{"formula": "Cd₂HgZnTe₄", "sg": "Cm, monoclinic", "xc": "PET-MAD-S 1.6 (machine-learned potential)", "remark": "without LO-TO splitting", "highest zone-center phonon [cm-1]": 172}
{"formula": "Ra₂SrAl₂As₄", "sg": "C2/m, monoclinic", "xc": "PET-MAD-S 1.6 (machine-learned potential)", "remark": "without LO-TO splitting", "highest zone-center phonon [cm-1]": 351}
{"formula": "RbAlHf₂O₆", "sg": "P4/mmm, tetragonal", "xc": "GGA-PBEsol", "remark": "without LO-TO splitting", "highest zone-center phonon [cm-1]": 787}
{"formula": "In₃BiO₇", "sg": "Cmcm, orthorhombic", "xc": "SevenNet-0 (machine-learned potential)", "remark": "without LO-TO splitting", "highest zone-center phonon [cm-1]": 701}
{"formula": "Pb6CdTe7", "sg": "I4/mmm", "xc": "GFN1-xTB (tight binding)", "remark": "without LO-TO splitting", "highest zone-center phonon [cm-1]": 150}
{"formula": "TaNi₄", "sg": "R-3m, rhombohedral", "xc": "GGA-PBEsol", "remark": "without LO-TO splitting", "highest zone-center phonon [cm-1]": 282}
{"formula": "LuCo₂As₂", "sg": "I4/mmm, tetragonal", "xc": "SevenNet-l3i5 (machine-learned potential)", "remark": "without LO-TO splitting", "highest zone-center phonon [cm-1]": 292}
{"formula": "Pb₃Hg₃S₂Te₄", "sg": "P4mm, tetragonal", "xc": "PET-OMat-S (machine-learned potential)", "remark": "without LO-TO splitting", "highest zone-center phonon [cm-1]": 253}
{"formula": "Cd₆Co", "sg": "R-3, rhombohedral", "xc": "HSE12s", "remark": "doubtful; without LO-TO splitting", "highest zone-center phonon [cm-1]": 124}
{"formula": "WPdNi₂Ge₂", "sg": "P4mm, tetragonal", "xc": "GGA-PBEsol", "remark": "without LO-TO splitting", "highest zone-center phonon [cm-1]": 290}
{"formula": "HgZn₃Se₃Te", "sg": "R3m, rhombohedral", "xc": "GGA-PBEsol", "remark": "without LO-TO splitting", "highest zone-center phonon [cm-1]": 231}
{"formula": "HfMnCoSn", "sg": "F-43m, cubic", "xc": "GGA-PBEsol", "remark": "without LO-TO splitting", "highest zone-center phonon [cm-1]": 249}
{"formula": "Sn3As2Se3Te3", "sg": "C2/m", "xc": "MACE-MPA-0 (machine-learned potential)", "remark": "without LO-TO splitting", "highest zone-center phonon [cm-1]": 150}
{"formula": "BaCoNi₃O₈", "sg": "R-3m, rhombohedral", "xc": "CHGNet 0.3.0 (machine-learned potential)", "remark": "without LO-TO splitting", "highest zone-center phonon [cm-1]": 567}
{"formula": "Au₇Co", "sg": "Fm-3m, cubic", "xc": "HSE", "remark": "not the ground state; without LO-TO splitting", "highest zone-center phonon [cm-1]": 155}
{"formula": "Pb4Sn2Se5Te", "sg": "P3m1", "xc": "GGA-PBEsol", "remark": "without LO-TO splitting", "highest zone-center phonon [cm-1]": 152}
{"formula": "BaPbGe₂O₆", "sg": "Fm-3m, cubic", "xc": "WC", "remark": "without LO-TO splitting", "highest zone-center phonon [cm-1]": 712}
{"formula": "TiPt2Al", "sg": "P4/mmm", "xc": "vdW-DF3-opt2", "remark": "without LO-TO splitting", "highest zone-center phonon [cm-1]": 329}
{"formula": "BaSrAg2BiSb", "sg": "Imm2", "xc": "SevenNet-0 (machine-learned potential)", "remark": "without LO-TO splitting", "highest zone-center phonon [cm-1]": 123}
{"formula": "C₂H₄O₂SSe", "sg": "Pc, monoclinic", "case": "under an applied pressure of 4.5 GPa", "xc": "HSE06+D3(BJ)", "remark": "without LO-TO splitting", "highest zone-center phonon [cm-1]": 3269}
{"formula": "CaOF", "sg": "C2/m, monoclinic", "xc": "PBEsol+D3(BJ)-ATM", "remark": "without LO-TO splitting", "highest zone-center phonon [cm-1]": 907}
{"formula": "Zr₂FeN", "sg": "P6₃/mmc, hexagonal", "xc": "LDA", "remark": "without LO-TO splitting", "highest zone-center phonon [cm-1]": 511}
{"formula": "Co3PtNi4", "sg": "P4/mmm", "xc": "EAM (force field)", "remark": "without LO-TO splitting", "highest zone-center phonon [cm-1]": 309}
{"formula": "PdNiIn2Bi", "sg": "P3m1", "xc": "PET-OMat-S (machine-learned potential)", "remark": "without LO-TO splitting", "highest zone-center phonon [cm-1]": 157}